DFT results

Calculations on orthorhombic Ag2K2S4Zr (C222) with r2SCAN+rVV10 shifted to the HSE06 gap yield a refractive index at 589 nm (along a) of 2.34, a refractive index at 589 nm (along b) of 2.30 and a refractive index at 589 nm (along c) of 2.34.
With r2SCAN shifted to the HSE06 gap, we obtain for Li6Hf2O7 (C2/c) a refractive index at 589 nm (nearly perpendicular to the bc plane) of 1.82, a refractive index at 589 nm (along b) of 1.83 and a refractive index at 589 nm (at 4° from c) of 1.84.
Calculations on monoclinic copper selenite (P2_1/c) with r2SCAN shifted to the HSE06 gap yield a refractive index at 589 nm (along b) of 1.95, a refractive index at 589 nm (at 17° from a) of 2.03 and a refractive index at 589 nm (at 54° from c) of 2.05.
Calculations on monoclinic C6H5NS4 (P2_1/c) with r2SCAN+rVV10 shifted to the HSE06 gap yield a refractive index at 589 nm (along b) of 2.05, a refractive index at 589 nm (at 46° from c) of 2.13 and a refractive index at 589 nm (at 41° from a) of 2.23.
Calculations on monoclinic C7H4Cl4FGaO (P2_1/m) with r2SCAN+rVV10 shifted to the HSE06 gap yield a refractive index at 589 nm (along b) of 1.59, a refractive index at 589 nm (at 10° from a) of 1.83 and a refractive index at 589 nm (nearly perpendicular to the ab plane) of 1.99.
With r2SCAN+rVV10 shifted to the HSE06 gap, we obtain for Na3Tl3HgCl8 (R-3m) a refractive index at 589 nm (across c) of 1.90 and a refractive index at 589 nm (along c) of 1.95.
With r2SCAN+rVV10 shifted to the HSE06 gap, we obtain for orthorhombic AgCl2SSb (Cmcm) a refractive index at 589 nm (along a) of 2.82, a refractive index at 589 nm (along b) of 2.71 and a refractive index at 589 nm (along c) of 2.75.
With r2SCAN+rVV10 shifted to the HSE06 gap, we obtain for triclinic C6H7K2NO9S (P-1) a refractive index at 589 nm (nearly perpendicular to the bc plane) of 1.50, a refractive index at 589 nm (at 40° from b) of 1.73 and a refractive index at 589 nm (at 25° from c) of 2.54.
Calculations on orthorhombic Cl5K2Pu (Pnma) with r2SCAN+rVV10 shifted to the HSE06 gap yield a refractive index at 589 nm (along a) of 1.71, a refractive index at 589 nm (along b) of 1.73 and a refractive index at 589 nm (along c) of 1.71.
With r2SCAN+U+rVV10 shifted to the HSE06 gap, we obtain for orthorhombic Cl8CrRb5 (Cmmm) a refractive index at 589 nm (along a) of 1.56, a refractive index at 589 nm (along b) of 1.56 and a refractive index at 589 nm (along c) of 1.57.
Calculations on trigonal CrCu2FeO4 (P-3m1) with r2SCAN+U shifted to the HSE06 gap yield a refractive index at 589 nm (across c) of 2.87 and a refractive index at 589 nm (along c) of 2.65.
Calculations on monoclinic C15H10MnO7 (C2/c) with r2SCAN+rVV10 shifted to the HSE06 gap yield a refractive index at 589 nm (perpendicular to the ab plane) of 1.55, a refractive index at 589 nm (along b) of 1.96 and a refractive index at 589 nm (along a) of 2.24.
With r2SCAN shifted to the HSE06 gap, we obtain for Mn2GeTe2F2 (P-4m2) a refractive index at 589 nm (across c) of 3.35 and a refractive index at 589 nm (along c) of 4.28.
Calculations on hexagonal HPoY (P-6m2) with r2SCAN shifted to the HSE06 gap + spin-orbit coupling yield a refractive index at 589 nm (across c) of 3.81 and a refractive index at 589 nm (along c) of 4.19.
Calculations on BaCa6V4O17 (R-3m) with r2SCAN shifted to the HSE06 gap yield a refractive index at 589 nm (across c) of 2.00 and a refractive index at 589 nm (along c) of 1.94.
Calculations on monoclinic Br4GeTl2 (C2/m) with r2SCAN+rVV10 shifted to the HSE06 gap yield a refractive index at 589 nm (at 17° from a) of 2.52, a refractive index at 589 nm (along b) of 2.61 and a refractive index at 589 nm (at 43° from c) of 2.71.
With r2SCAN shifted to the HSE06 gap, we obtain for monoclinic GaKO6Ti2 (C2/c) a refractive index at 589 nm (at 31° from c) of 1.84, a refractive index at 589 nm (along b) of 1.88 and a refractive index at 589 nm (at 53° from a) of 1.90.
Calculations on K4NpPu3O12 (C2/m) with r2SCAN shifted to the HSE06 gap yield a refractive index at 589 nm (at 4° from a) of 2.68, a refractive index at 589 nm (nearly perpendicular to the ab plane) of 3.11 and a refractive index at 589 nm (along b) of 3.13.
Calculations on tetragonal CeCrO6Zr (P4_2nm) with r2SCAN+U shifted to the HSE06 gap yield a refractive index at 589 nm (across c) of 3.18 and a refractive index at 589 nm (along c) of 2.63.
With r2SCAN+U+rVV10 shifted to the HSE06 gap, we obtain for monoclinic Cl8Li2MnU (P2/m) a refractive index at 589 nm (at 35° from a) of 1.77, a refractive index at 589 nm (along b) of 1.81 and a refractive index at 589 nm (at 38° from c) of 1.82.
With r2SCAN+U+rVV10 shifted to the HSE06 gap, we obtain for monoclinic Br6MgV2 (C2/m) a refractive index at 589 nm (at 29° from a) of 1.91, a refractive index at 589 nm (at 45° from c) of 1.97 and a refractive index at 589 nm (at 9° from b) of 1.97.
Calculations on orthorhombic AgF8Li2Ru (Cmmm) with r2SCAN shifted to the HSE06 gap yield a refractive index at 589 nm (along a) of 1.65, a refractive index at 589 nm (along b) of 4.22 and a refractive index at 589 nm (along c) of 0.09.
With r2SCAN+rVV10 shifted to the HSE06 gap, we obtain for LaAgSe2 (P21/c) a refractive index at 589 nm (along a) of 3.14, a refractive index at 589 nm (along b) of 3.31 and a refractive index at 589 nm (perpendicular to the ab plane) of 3.32.
Calculations on monoclinic Na2NpTe4Y (P2/m) with r2SCAN+rVV10 shifted to the HSE06 gap yield a refractive index at 589 nm (perpendicular to the ab plane) of 2.74, a refractive index at 589 nm (along b) of 3.09 and a refractive index at 589 nm (along a) of 3.48.
With r2SCAN+rVV10 shifted to the HSE06 gap, we obtain for monoclinic C9H14N4O4 (P2_1) a refractive index at 589 nm (along b) of 1.55, a refractive index at 589 nm (nearly perpendicular to the ab plane) of 1.72 and a refractive index at 589 nm (at 9° from a) of 1.86.
Calculations on monoclinic Br6PtSr (C2/c) with r2SCAN+rVV10 shifted to the HSE06 gap yield a refractive index at 589 nm (at 3° from c) of 2.44, a refractive index at 589 nm (nearly perpendicular to the bc plane) of 2.57 and a refractive index at 589 nm (along b) of 2.68.
With r2SCAN+rVV10 shifted to the HSE06 gap, we obtain for Rb2NiP2 (Cmcm) a refractive index at 589 nm (along a) of 2.76, a refractive index at 589 nm (along b) of 2.83 and a refractive index at 589 nm (along c) of 3.50.
Calculations on low-temperature 2H-barium manganite with r2SCAN+U shifted to the HSE06 gap yield a refractive index at 589 nm (across c) of 2.14 and a refractive index at 589 nm (along c) of 2.42.
With r2SCAN+rVV10 shifted to the HSE06 gap, we obtain for triclinic C8H7EuO9S (P-1) a refractive index at 589 nm (at 52° from b) of 1.61, a refractive index at 589 nm (at 33° from a) of 1.79 and a refractive index at 589 nm (at 22° from c) of 1.89.
With r2SCAN+rVV10 shifted to the HSE06 gap, we obtain for monoclinic scandium(III) telluride (C2/m) a refractive index at 589 nm (perpendicular to the ab plane) of 4.16, a refractive index at 589 nm (along a) of 4.50 and a refractive index at 589 nm (along b) of 4.56.
Calculations on Ag3ZrBr7 (Cm) with r2SCAN+rVV10 shifted to the HSE06 gap yield a refractive index at 589 nm (at 13° from c) of 2.16, a refractive index at 589 nm (along b) of 2.19 and a refractive index at 589 nm (at 25° from a) of 2.23.
Calculations on Li3Y2MnS6 (P-1) with r2SCAN shifted to the HSE06 gap yield a refractive index at 589 nm (at 57° from a) of 2.40, a refractive index at 589 nm (at 42° from c) of 2.73 and a refractive index at 589 nm (at 32° from b) of 2.90.